Relaxed structures from a DFT study of Te on Sb's site at the Ga core of the 90° Shockley partial in GaSb (F-43m)

They can include metastable forms and reference structures, such as a clean host or a free molecule. Learned potentials proposed many of the starting structures, and made any amorphous part.

The defect in the dipole's cell (Ga288Sb287Te, charge +1), relaxed in r2SCAN:
576
Lattice="21.2393 -21.3152 0.0118 23.7565 21.3152 -0.032 0 0 17.3492" pbc="T T T"
Sb 22.117 -18.206 0.012
Ga 24.593 -17.309 0.012
Sb 24.488 -14.653 0.007
Sb 16.973 -14.636 0.01
Ga 19.484 -13.749 0.013
Ga 26.955 -13.722 0.001
Sb 11.88 -11.093 0.021
Sb 19.445 -11.087 0.009
Sb 26.921 -11.081 -0.002
Ga 21.956 -10.208 0.005
Sb 29.427 -7.567 -0.006
Sb 21.987 -7.548 0.007
Ga 24.495 -6.658 0.002
Ga 31.917 -6.704 0.016
Ga 9.29 -6.629 0.027
Ga 16.989 -6.646 0
Sb 31.965 -4.053 0.015
Sb 9.221 -3.964 0.027
Sb 17.114 -3.985 -0.001
Sb 24.614 -3.998 0.002
Ga 4.129 -3.098 0.032
Ga 19.666 -3.106 0
Ga 27.123 -3.099 -0.007
Sb 20.017 -0.459 0.001
Ga 1.222 0.452 0.034
Sb 22.857 3.104 -0.003
Sb 38.348 3.065 0.005
Sb 15.522 3.238 -0.001
Ga 25.38 4.01 -0.004
Ga 40.844 4.02 -0.01
Ga 18.001 4.058 0.001
Sb 33.096 6.603 0.024
Sb 18.067 6.689 0.005
Sb 25.498 6.666 -0.002
Ga 28.02 7.544 0.003
Ga 35.625 7.523 -0.007
Ga 20.551 7.565 -0.003
Sb 20.572 10.211 0.002
Sb 28.058 10.208 0
Ga 15.608 11.046 0.025
Ga 23.057 11.107 -0.007
Ga 30.574 11.089 0.015
Sb 23.016 13.763 -0.009
Sb 30.546 13.76 0.003
Ga 18.051 14.573 -0.015
Ga 25.505 14.655 -0.008
Sb 25.396 17.312 -0.017
Ga 20.397 18.184 -0.016
Sb 3.767 -0.446 0.103
Ga 8.603 0.433 0.087
Ga 33.072 3.909 0.07
Sb 15.581 13.681 0.067
Ga 34.465 -3.263 0.189
Ga 14.956 0.681 0.343
Sb 34.984 -0.683 0.696
Ga 12.67 0.671 1.345
Sb 37.622 -0.656 1.918
Sb 13.231 -3.859 2.006
Sb 11.881 3.158 2.024
Sb 30.627 -11.101 2.143
Ga 13.173 -6.548 2.095
Ga 15.865 -3.039 2.142
Sb 31.104 -0.499 2.121
Ga 26.282 0.459 2.092
Ga 42.508 0.474 2.139
Ga 7.029 4.054 2.122
Ga 14.291 4.151 2.132
Ga 9.417 7.589 2.095
Sb 18.386 -18.19 2.178
Ga 20.876 -17.292 2.182
Sb 20.752 -14.64 2.177
Sb 28.19 -14.624 2.152
Ga 15.657 -13.794 2.18
Ga 23.245 -13.757 2.173
Sb 15.651 -11.106 2.172
Sb 23.202 -11.102 2.17
Ga 33.126 -10.288 2.159
Ga 10.619 -10.164 2.194
Ga 18.177 -10.208 2.18
Ga 25.692 -10.207 2.17
Sb 33.113 -7.663 2.164
Sb 25.716 -7.555 2.169
Sb 10.634 -7.465 2.184
Sb 18.214 -7.535 2.187
Ga 20.744 -6.659 2.177
Ga 28.21 -6.676 2.161
Sb 5.448 -3.97 2.199
Sb 20.869 -3.996 2.184
Sb 28.304 -4.02 2.162
Ga 38.002 -3.271 2.168
Ga 30.797 -3.158 2.187
Ga 23.397 -3.095 2.167
Ga 7.949 -3.015 2.238
Sb 16.419 -0.427 2.243
Sb 23.732 -0.445 2.15
Ga 18.912 0.449 2.202
Sb 4.593 3.103 2.169
Sb 19.152 3.104 2.172
Sb 26.637 3.105 2.152
Ga 36.932 3.861 2.166
Ga 21.648 4.002 2.169
Ga 29.207 3.966 2.16
Sb 29.294 6.641 2.162
Sb 36.883 6.572 2.156
Sb 21.763 6.656 2.166
Sb 14.353 6.759 2.168
Ga 31.838 7.502 2.206
Ga 16.848 7.562 2.174
Ga 24.26 7.561 2.166
Sb 16.854 10.193 2.188
Sb 24.3 10.22 2.165
Sb 31.866 10.198 2.18
Ga 19.329 11.087 2.17
Ga 26.804 11.113 2.166
Sb 19.287 13.733 2.169
Sb 26.78 13.776 2.162
Ga 21.758 14.636 2.161
Ga 29.284 14.681 2.173
Sb 21.646 17.288 2.151
Ga 24.112 18.197 2.151
Sb 23.77 20.854 2.16
Ga 35.586 -6.816 2.276
Ga 5.079 0.462 2.252
Sb 34.287 3.01 2.292
Sb 35.559 -4.186 2.377
Sb 7.67 -0.355 2.418
Ga 33.548 0.444 2.612
Sb 12.675 -0.377 3.871
Ga 12.078 -2.967 4.226
Sb 41.224 -0.462 4.245
Ga 29.872 0.447 4.241
Ga 38.649 0.454 4.201
Ga 10.673 4.11 4.221
Sb 10.657 6.736 4.248
Sb 22.126 -18.202 4.35
Sb 24.481 -14.656 4.343
Sb 16.97 -14.65 4.342
Ga 19.482 -13.761 4.343
Ga 26.96 -13.769 4.336
Sb 19.448 -11.1 4.341
Sb 26.908 -11.125 4.334
Ga 29.389 -10.255 4.318
Ga 14.393 -10.158 4.329
Ga 21.957 -10.218 4.339
Sb 21.991 -7.559 4.338
Sb 29.381 -7.623 4.329
Sb 14.411 -7.463 4.302
Ga 31.88 -6.851 4.333
Ga 24.493 -6.66 4.335
Sb 31.881 -4.235 4.33
Sb 24.612 -4.004 4.33
Ga 19.626 -3.084 4.347
Ga 27.115 -3.11 4.327
Sb 27.385 -0.455 4.302
Ga 1.244 0.462 4.329
Sb 15.44 3.103 4.275
Sb 22.871 3.105 4.333
Sb 38.317 3.099 4.319
Sb 8.206 3.228 4.323
Ga 17.926 3.986 4.333
Ga 25.396 4.006 4.323
Ga 40.84 4.006 4.307
Sb 18.036 6.639 4.34
Sb 25.514 6.67 4.327
Ga 20.524 7.532 4.333
Ga 35.626 7.508 4.335
Ga 13.129 7.601 4.334
Ga 28.037 7.559 4.326
Sb 13.118 10.222 4.34
Sb 20.558 10.183 4.333
Sb 28.084 10.233 4.327
Ga 23.042 11.092 4.334
Ga 30.606 11.141 4.337
Sb 23.006 13.748 4.33
Sb 30.616 13.831 4.329
Ga 18.051 14.596 4.347
Ga 25.493 14.642 4.326
Sb 25.38 17.297 4.319
Ga 20.405 18.202 4.315
Ga 24.602 -17.303 4.351
Sb 11.881 -11.106 4.354
Ga 16.96 -6.607 4.352
Ga 9.381 -6.497 4.359
Sb 39.214 -4.072 4.362
Sb 17.05 -3.935 4.361
Sb 9.411 -3.787 4.362
Ga 4.105 -3.113 4.353
Sb 3.753 -0.455 4.353
Sb 19.996 -0.439 4.421
Ga 15.16 0.433 4.39
Ga 22.546 0.454 4.358
Sb 30.434 3.062 4.357
Sb 33.09 6.592 4.406
Ga 15.619 11.032 4.366
Sb 15.601 13.658 4.407
Ga 34.289 -3.29 4.542
Ga 33.055 3.896 4.467
Ga 8.791 0.663 4.691
Sb 33.801 -0.696 5.067
Ga 11.075 0.657 5.686
Sb 31.15 -0.672 6.261
Sb 37.663 -0.503 6.433
Ga 42.488 0.458 6.42
Sb 11.822 3.143 6.369
Ga 9.428 7.573 6.438
Sb 18.358 -18.203 6.513
Ga 20.856 -17.307 6.516
Sb 20.739 -14.651 6.517
Sb 28.189 -14.615 6.52
Ga 23.236 -13.769 6.514
Ga 15.704 -13.742 6.51
Sb 15.675 -11.071 6.493
Sb 23.191 -11.113 6.512
Sb 30.631 -11.106 6.485
Ga 33.117 -10.253 6.52
Ga 10.619 -10.17 6.522
Ga 18.198 -10.197 6.507
Ga 25.681 -10.223 6.501
Sb 25.698 -7.574 6.505
Sb 33.108 -7.627 6.529
Sb 10.633 -7.472 6.519
Sb 18.233 -7.535 6.501
Ga 20.758 -6.659 6.505
Ga 28.191 -6.714 6.5
Ga 13.169 -6.552 6.492
Sb 28.254 -4.07 6.502
Sb 5.423 -4.005 6.509
Sb 20.884 -4.001 6.498
Sb 13.22 -3.861 6.477
Ga 30.742 -3.273 6.479
Ga 37.959 -3.168 6.509
Ga 23.411 -3.101 6.501
Ga 7.911 -3.043 6.508
Sb 23.757 -0.454 6.514
Ga 26.263 0.477 6.493
Sb 4.594 3.115 6.51
Sb 19.129 3.093 6.505
Sb 26.618 3.12 6.503
Ga 14.308 4.007 6.459
Ga 21.64 3.988 6.497
Ga 29.168 4.004 6.496
Ga 37.038 3.991 6.526
Ga 7.041 4.066 6.519
Sb 21.757 6.648 6.501
Sb 14.331 6.655 6.482
Sb 29.279 6.668 6.505
Sb 36.949 6.66 6.502
Ga 16.817 7.525 6.509
Ga 24.259 7.545 6.496
Ga 31.815 7.542 6.541
Sb 16.841 10.166 6.532
Sb 24.297 10.205 6.498
Sb 31.857 10.223 6.513
Ga 19.324 11.058 6.502
Ga 26.801 11.094 6.496
Sb 19.295 13.703 6.5
Sb 26.768 13.756 6.491
Ga 21.757 14.643 6.495
Ga 29.27 14.652 6.486
Sb 21.651 17.301 6.488
Ga 24.121 18.209 6.486
Sb 23.797 20.87 6.464
Ga 35.594 -6.804 6.58
Sb 35.565 -4.173 6.649
Ga 15.817 -3.001 6.552
Sb 7.333 -0.43 6.613
Ga 4.852 0.456 6.558
Ga 18.685 0.453 6.58
Sb 34.519 3.063 6.636
Sb 16.081 -0.344 6.734
Ga 35.236 0.49 6.946
Sb 11.074 -0.401 8.196
Ga 11.712 -2.986 8.536
Ga 30.139 0.449 8.543
Sb 14.449 -7.519 8.634
Sb 27.554 -0.458 8.595
Sb 41.382 -0.466 8.625
Ga 38.9 0.438 8.552
Sb 30.473 3.091 8.636
Ga 10.688 4.089 8.555
Sb 10.649 6.714 8.605
Ga 13.133 7.556 8.646
Sb 22.118 -18.206 8.687
Ga 24.593 -17.309 8.685
Sb 24.489 -14.654 8.683
Sb 16.973 -14.636 8.684
Ga 19.484 -13.749 8.687
Ga 26.955 -13.722 8.676
Sb 11.881 -11.094 8.694
Sb 19.446 -11.087 8.683
Sb 26.921 -11.081 8.674
Ga 14.407 -10.197 8.667
Ga 21.956 -10.207 8.68
Ga 29.412 -10.212 8.653
Sb 29.427 -7.567 8.669
Sb 21.987 -7.548 8.68
Ga 24.495 -6.658 8.676
Ga 31.917 -6.704 8.69
Ga 9.291 -6.629 8.682
Ga 16.99 -6.646 8.674
Sb 31.965 -4.053 8.69
Sb 39.204 -4.101 8.654
Sb 9.221 -3.964 8.691
Sb 17.117 -3.985 8.66
Sb 24.613 -3.997 8.676
Ga 4.136 -3.098 8.683
Ga 19.668 -3.105 8.673
Ga 27.123 -3.099 8.668
Sb 20.018 -0.459 8.674
Ga 8.602 0.433 8.749
Ga 1.223 0.452 8.71
Ga 22.531 0.458 8.658
Sb 8.27 3.108 8.659
Sb 22.857 3.104 8.671
Sb 38.348 3.065 8.679
Sb 15.524 3.241 8.671
Ga 33.072 3.909 8.744
Ga 25.381 4.01 8.67
Ga 40.844 4.02 8.664
Ga 18.003 4.059 8.674
Sb 33.096 6.603 8.697
Sb 18.068 6.69 8.678
Sb 25.499 6.666 8.672
Ga 28.02 7.544 8.676
Ga 35.626 7.523 8.67
Ga 20.552 7.566 8.671
Sb 13.124 10.182 8.656
Sb 20.572 10.211 8.676
Sb 28.058 10.208 8.672
Ga 15.608 11.046 8.699
Ga 23.058 11.108 8.666
Ga 30.575 11.089 8.684
Sb 15.581 13.682 8.741
Sb 23.017 13.763 8.664
Sb 30.547 13.76 8.664
Ga 18.051 14.574 8.659
Ga 25.506 14.656 8.659
Sb 25.401 17.313 8.656
Ga 20.397 18.184 8.657
Sb 3.769 -0.446 8.774
Ga 34.464 -3.263 8.863
Ga 14.966 0.681 9.006
Sb 34.984 -0.683 9.37
Ga 12.675 0.68 9.988
Sb 13.258 -3.872 10.633
Sb 37.622 -0.656 10.592
Sb 11.884 3.16 10.694
Sb 28.191 -14.625 10.827
Ga 23.245 -13.757 10.848
Sb 15.654 -11.107 10.845
Sb 23.202 -11.102 10.845
Sb 30.627 -11.101 10.818
Ga 33.126 -10.289 10.833
Ga 25.692 -10.206 10.845
Sb 33.112 -7.663 10.839
Sb 25.716 -7.555 10.843
Sb 10.642 -7.464 10.837
Ga 28.21 -6.676 10.835
Ga 13.19 -6.559 10.77
Sb 28.304 -4.02 10.837
Ga 38.001 -3.271 10.842
Ga 23.399 -3.094 10.841
Ga 7.905 -2.998 10.844
Ga 15.891 -3.037 10.811
Sb 31.104 -0.5 10.796
Sb 23.733 -0.445 10.824
Ga 26.284 0.459 10.767
Ga 42.506 0.474 10.814
Sb 4.595 3.1 10.844
Sb 19.154 3.106 10.845
Sb 26.638 3.106 10.826
Ga 36.932 3.86 10.841
Ga 21.65 4.003 10.843
Ga 29.208 3.965 10.835
Ga 7.03 4.053 10.795
Ga 14.294 4.154 10.803
Sb 29.294 6.64 10.836
Sb 36.884 6.57 10.83
Sb 21.764 6.657 10.841
Sb 14.354 6.761 10.841
Ga 9.417 7.588 10.769
Ga 16.849 7.563 10.848
Ga 24.261 7.56 10.84
Sb 24.299 10.219 10.839
Ga 19.329 11.088 10.844
Ga 26.803 11.11 10.837
Sb 19.286 13.733 10.843
Sb 26.773 13.773 10.834
Ga 21.758 14.636 10.834
Ga 29.278 14.669 10.827
Sb 21.645 17.288 10.824
Ga 24.11 18.197 10.82
Sb 23.768 20.854 10.833
Sb 18.385 -18.19 10.853
Ga 20.875 -17.292 10.856
Sb 20.752 -14.64 10.851
Ga 15.658 -13.796 10.854
Ga 10.619 -10.172 10.87
Ga 18.179 -10.209 10.855
Sb 18.217 -7.536 10.859
Ga 20.746 -6.659 10.851
Sb 5.423 -3.983 10.875
Sb 20.872 -3.996 10.857
Ga 30.797 -3.158 10.861
Sb 16.423 -0.422 10.914
Ga 5.077 0.457 10.926
Ga 18.918 0.452 10.875
Ga 31.839 7.499 10.88
Sb 16.853 10.194 10.862
Sb 31.865 10.196 10.851
Ga 35.586 -6.817 10.95
Sb 34.287 3.009 10.966
Sb 35.559 -4.186 11.051
Sb 7.685 -0.344 11.1
Ga 33.548 0.443 11.287
Sb 12.687 -0.329 12.538
Ga 12.313 -2.926 12.896
Sb 41.222 -0.463 12.919
Ga 29.873 0.446 12.916
Ga 38.648 0.453 12.875
Sb 15.446 3.116 12.95
Ga 10.676 4.108 12.894
Sb 10.657 6.735 12.923
Sb 22.126 -18.201 13.024
Ga 24.602 -17.305 13.025
Sb 16.97 -14.65 13.017
Sb 24.482 -14.657 13.017
Ga 19.482 -13.762 13.018
Ga 26.96 -13.77 13.01
Sb 11.884 -11.108 13.029
Sb 19.449 -11.101 13.016
Sb 26.907 -11.125 13.009
Ga 29.389 -10.256 12.993
Ga 14.397 -10.165 13.004
Ga 21.958 -10.217 13.014
Sb 21.992 -7.559 13.013
Sb 29.381 -7.624 13.003
Sb 14.422 -7.469 12.977
Ga 31.88 -6.852 13.007
Ga 24.494 -6.66 13.01
Ga 9.365 -6.61 13.031
Ga 16.97 -6.607 13.027
Sb 31.881 -4.235 13.005
Sb 39.213 -4.072 13.037
Sb 24.612 -4.004 13.005
Sb 17.059 -3.935 13.037
Te 9.39 -3.81 13.044
Ga 4.086 -3.108 13.024
Ga 19.635 -3.082 13.022
Ga 27.116 -3.109 13.001
Sb 3.749 -0.454 13.026
Sb 27.386 -0.455 12.977
Ga 1.238 0.462 13.002
Ga 22.549 0.455 13.033
Sb 22.872 3.106 13.007
Sb 30.435 3.062 13.032
Sb 38.317 3.097 12.994
Sb 8.208 3.226 12.997
Ga 17.934 3.991 13.008
Ga 25.398 4.006 12.998
Ga 40.84 4.005 12.981
Sb 18.038 6.643 13.015
Sb 25.514 6.67 13.002
Ga 20.526 7.533 13.008
Ga 35.627 7.503 13.01
Ga 13.129 7.6 13.009
Ga 28.037 7.557 13.001
Sb 13.118 10.222 13.014
Sb 20.558 10.185 13.007
Sb 28.081 10.231 13.002
Ga 15.618 11.031 13.04
Ga 23.042 11.091 13.008
Ga 30.606 11.125 13.012
Sb 23.003 13.747 13.004
Sb 30.582 13.82 13.002
Ga 18.05 14.596 13.022
Ga 25.491 14.639 13.001
Sb 25.368 17.294 12.993
Ga 20.404 18.201 12.988
Sb 19.998 -0.437 13.097
Ga 15.185 0.451 13.067
Ga 33.056 3.894 13.141
Sb 33.091 6.591 13.08
Sb 15.601 13.658 13.081
Ga 34.289 -3.29 13.217
Ga 8.815 0.667 13.37
Sb 33.801 -0.696 13.742
Ga 11.088 0.657 14.388
Sb 31.151 -0.672 14.936
Sb 11.824 3.148 15.046
Sb 37.663 -0.504 15.108
Ga 42.486 0.458 15.094
Ga 14.311 4.009 15.138
Ga 9.429 7.572 15.113
Sb 23.795 20.87 15.138
Sb 18.358 -18.203 15.187
Ga 20.855 -17.307 15.191
Sb 20.739 -14.651 15.191
Sb 28.189 -14.616 15.194
Ga 23.236 -13.769 15.189
Ga 15.705 -13.744 15.185
Sb 15.677 -11.073 15.169
Sb 23.191 -11.114 15.186
Sb 30.631 -11.107 15.159
Ga 33.117 -10.253 15.195
Ga 10.619 -10.177 15.195
Ga 18.2 -10.198 15.182
Ga 25.681 -10.223 15.176
Sb 25.698 -7.574 15.18
Sb 33.108 -7.628 15.204
Sb 10.64 -7.47 15.215
Sb 18.235 -7.536 15.178
Ga 20.76 -6.658 15.18
Ga 28.191 -6.714 15.174
Ga 13.184 -6.564 15.165
Sb 28.254 -4.07 15.177
Sb 5.381 -4.022 15.184
Sb 20.885 -4.001 15.176
Sb 13.239 -3.871 15.195
Ga 30.743 -3.274 15.153
Ga 37.959 -3.169 15.184
Ga 23.412 -3.101 15.176
Ga 15.841 -2.995 15.231
Sb 23.758 -0.453 15.19
Ga 4.844 0.453 15.233
Ga 26.264 0.477 15.168
Sb 4.594 3.114 15.185
Sb 19.13 3.095 15.181
Sb 26.619 3.12 15.178
Ga 21.641 3.989 15.172
Ga 29.169 4.003 15.171
Ga 37.038 3.989 15.201
Ga 7.041 4.064 15.195
Sb 21.757 6.648 15.176
Sb 14.331 6.657 15.158
Sb 29.279 6.667 15.18
Sb 36.95 6.658 15.177
Ga 16.818 7.526 15.185
Ga 24.259 7.544 15.171
Ga 31.816 7.538 15.216
Sb 16.841 10.166 15.207
Sb 24.295 10.204 15.173
Sb 31.856 10.222 15.192
Ga 19.323 11.057 15.177
Ga 26.799 11.089 15.173
Sb 19.294 13.703 15.175
Sb 26.759 13.75 15.169
Ga 21.756 14.642 15.171
Ga 29.262 14.636 15.181
Sb 21.648 17.3 15.163
Ga 24.117 18.209 15.164
Ga 35.594 -6.804 15.255
Sb 35.565 -4.174 15.324
Ga 7.84 -3.033 15.271
Sb 7.337 -0.417 15.285
Ga 18.689 0.455 15.256
Sb 34.519 3.062 15.311
Sb 16.082 -0.338 15.415
Ga 35.236 0.489 15.621
Sb 11.076 -0.403 16.888
Ga 11.713 -2.987 17.242
Ga 30.138 0.449 17.218
Ga 38.9 0.438 17.227
Ga 10.688 4.089 17.235
Ga 14.407 -10.196 17.342
Ga 29.412 -10.212 17.327
Sb 14.448 -7.518 17.318
Sb 39.204 -4.101 17.329
Sb 27.554 -0.458 17.27
Sb 41.382 -0.466 17.301
Ga 22.53 0.457 17.333
Sb 8.27 3.109 17.333
Sb 30.473 3.091 17.311
Sb 10.649 6.714 17.281
Ga 13.133 7.556 17.323
Sb 13.124 10.182 17.331
